{"formula": "IrPdSe6", "sg": "P-1", "xc": "r²SCAN+rVV10", "mean Bader effective charge Q_B of Pd [e]": 0.18, "mean Bader effective charge Q_B of Ir [e]": 0.25, "mean Bader effective charge Q_B of Se [e]": -0.07}
{"formula": "LiAg2PuO4", "sg": "P2/m", "xc": "r²SCAN", "formation enthalpy [eV atom⁻¹]": -1.82}
{"formula": "MnFr2Po2", "sg": "Ibam", "xc": "r²SCAN+rVV10", "Mn-site μ_spin magnitude (incl. SOC) [Bohr magnetons]": 4.39}
{"formula": "YMg2ZrAu4", "sg": "P4/mmm", "xc": "r²SCAN", "average atomic basin volume of yttrium from Bader analysis [Å3]": 14.7, "average atomic basin volume of magnesium from Bader analysis [Å3]": 6.2, "average atomic basin volume of zirconium from Bader analysis [Å3]": 13.8, "average atomic basin volume of gold from Bader analysis [Å3]": 29.0}
{"formula": "IrGdK2O6", "sg": "Fm-3m", "xc": "r²SCAN", "electronic density of states N(E_F) with SO coupling [per eV per atom]": 0.44}
{"formula": "BaLiK2Br5", "sg": "Cmc21", "xc": "r²SCAN+rVV10", "size of the Ba NMR quadrupolar coupling C_Q [MHz]": 28.1, "highest nuclear quadrupole resonance frequency of barium [MHz]": 14.2}
{"formula": "Ba8Cu8O19", "sg": "P1", "xc": "r²SCAN", "volume [Å3/atom]": 14.7}
{"formula": "Nb6RuPt", "sg": "Pm-3", "xc": "r²SCAN", "interband imaginary permittivity ε″ at 0.5 eV": 108, "interband imaginary permittivity ε″ at 0.75 eV": 81, "interband imaginary permittivity ε″ at 1 eV": 64, "interband imaginary permittivity ε″ at 1.25 eV": 57, "interband imaginary permittivity ε″ at 1.5 eV": 49, "interband imaginary permittivity ε″ at 2 eV": 37}